2D heterostructure Bi2Te3/ZrNI | HSE06 with a spin-orbit shift | calculated lower sheet's gap: 1.168 eV | calculated upper sheet's gap: 0.439 eV
BaAl(BO3)F2 (BABF) in P-62c, #190, vanadium at the Al position, defect formation energy minimized over growth conditions | r2SCAN with HSE06 band edges | formation energy with Fermi level at valence band top (charge +2): -4.94 eV | formation energy with Fermi level at valence band top (charge +1): -2.95 eV | formation energy with Fermi level at valence band top (charge 0): 0.57 eV | formation energy with Fermi level at valence band top (charge -1): 6.35 eV | formation energy with Fermi level at valence band top (charge -2): 14.43 eV
PtCu3Au2 in Cmmm, #65 | DFT-r2SCAN | field gradient Vzz (Pt): 9.00 ×10²¹ V/m² | field gradient's asymmetry (Pt): 0.08
CaBiF6 in C2/m, #12 | r2SCAN+rVV10 | energy of formation: -2.90 eV per atom
ZnSn0.625Si0.375As2 in I-42d, #122, disordered solid solution | DFT-HSE06 | calculated gap bowing: 0.40 eV
CsTmZnTe3 in Cmcm, #63, geometry: r2SCAN-rVV10 | G0W0 and the Wannier-Mott model, for the lowest exciton, which may be dark or indirect (remark: with the binding by the Wannier–Mott model; 4f levels left out) | calculated optical gap: 2.63 eV
β-germanium nitride in P63/m, #176, Al at the Ge position, in equilibrium with the competing phases the host would decompose into | r2SCAN with HSE06 band edges (remark: further charges may be stable) | formation energy with Fermi level in mid gap: 0.69 eV
TiSnCl6 in C2/m, #12 | r2SCAN+rVV10 shifted to the HSE06 gap | direct absorption at 589 nm: 28 per μm
La2IrZn2 in C2/m, #12 | DFT-r2SCAN | field gradient Vzz (Ir): -25.2 ×10²¹ V/m² | field gradient's asymmetry (Ir): 0.22 | quadrupole coupling size (Ir): 497 MHz | highest NQR line (Ir): 250 MHz
CdSiAsP in I212121, #24 | DFT-r2SCAN | hole polaron mass: 0.32 m_e
PdSbO4 in I41md | DFT-r2SCAN | magnon bandwidth: 459 meV
Ba2HfO4 in I4/mmm, #139, Ba self-interstitial, defect formation energy minimized over growth conditions | r2SCAN with HSE06 band edges | formation energy with Fermi level in mid gap: 1.91 eV
La5InSi2 in I4/mcm, #140 | DFT-r2SCAN | field gradient Vzz (In): 2.48 ×10²¹ V/m² | field gradient's asymmetry (In): 0.00 | quadrupole coupling size (In): 46.4 MHz | highest NQR line (In): 7.73 MHz
KFeIO6 in P312, #149 | DFT-r2SCAN | sizes of spin moments (with spin-orbit coupling, Fe): 1.67 μB | net spin moment (with spin-orbit coupling): 2.00 μB per formula unit
InAs0.375P0.625/AlP0.4375Sb0.5625 on InP(001) | HSE06+SOC (remark: the electron barrier from the first layer into the second and hole barrier from the first layer into the second missed their lab checks) | electron barrier from the first layer into the second: 0.663 eV
Hf3NbFe2 in P4/mmm, #123 | r2SCAN+SOC | orbital moments (spins along c, Nb): -0.011 μB | orbital moments (spins along [110], Nb): -0.013 μB | orbital moments (spins along [110], Fe): 0.017 μB